At the r²SCAN level, trigonal La5YO9 (space group P3m1) shows a lowest ω_opt(Γ) (< 0 if imaginary) of 51.14 cm⁻¹, an average lattice thermal conductivity at room temperature of 2.369 W/(m K), a κL (⊥ c, 300 K) of 2.460 W/(m K), a lattice thermal conductivity parallel to c (300 K) of 2.186 W/(m K) and an average κL at room temperature (isotopically pure) of 2.369 W/(m K).
At the SevenNet-l3i5 (machine-learned potential) level, orthorhombic Co2RhNi3Mg6 (space group Immm) shows a lowest ω_opt(Γ) (< 0 if imaginary) of 77.39 cm⁻¹.
At the HSE level, monoclinic Ba3Sr3As2PBr3 (space group Cm) (+3.6% biaxial strain in (010), no Poisson relaxation) shows a calculated E_gap of 2.13 eV.
According to HSE, LuCuSe2 (space group C2/m) has a calculated direct band gap of 2.167 eV.
At the GGA-PBEsol level, cubic BaSrSn (space group F-43m) shows a compression modulus of 24 GPa.
At the GGA-PBEsol level, tetragonal YMoSn (space group P4/nmm) shows an electronic density of states near the Fermi level (within about 0.2 eV) of 0.983 states/eV per atom.
At the r²SCAN level, orthorhombic MgHg3SeTe3 (space group Amm2) shows a θD^el of 144.8 K.
According to DD-r2SCANH, orthorhombic CClF3 (space group Cmc2_1) has a calculated E_gap of 12.33 eV.
At the PET-OMat-S (machine-learned potential) level, chalcopyrite ZnSiP2 (space group I-42d) (-2% uniaxial strain along [110]) shows a mean atomic volume of 19.1 Å3/atom.
At the OFR2 level, cubic HfNi4Au (space group F-43m) shows an electronic density of states near the Fermi level (within about 0.2 eV) of 0.619 states/eV per atom.
At the GGA-PBEsol level, trigonal SrNiSeO6 (space group P312) (fixed SrNiTeO6 cell) (remark: without LO-TO splitting) shows a highest-frequency Γ mode without LO–TO splitting of 663 cm⁻¹.
According to HSE, monoclinic BeCuGaSe3 (space group Cm) has a calculated E_gap of 1.78 eV.